First-principles data

With r2SCAN meta-GGA, we obtain for Nb₄B₂SnS in Amm2, orthorhombic a lattice constant a of 12.72 Å, a lattice constant b of 3.333 Å, a lattice constant c of 5.785 Å, a density of 7.369 g/cm³, a mean distance to the nearest neighbour of 2.386 Å and a mean distance from S to its 6 nearest neighbours of 2.579 Å.
Calculations on ordered InAs₀.₅Sb₀.₅ in P1, triclinic with r2SCAN meta-GGA yield a lattice constant a of 4.471 Å, a lattice constant b of 7.756 Å and a lattice constant c of 7.773 Å.
Calculations on Zr incorporated on the Ta sublattice in TaPd₅Al in P4/mmm, tetragonal (1 of 4 replaced) with r2SCAN meta-GGA yield a lattice constant a of 3.997 Å, a lattice constant c of 6.872 Å, a mean distance from the doped site to its 12 nearest neighbours of 2.820 Å and a change in volume per atom of 0.715 %.
Calculations on Ge incorporated on the Al sublattice in antiperovskite La₃AlN (1 of 8 replaced) with r2SCAN meta-GGA yield a lattice constant a of 5.092 Å, a mean distance from the doped site to its 12 nearest neighbours of 3.578 Å and a change in volume per atom of -0.573 %.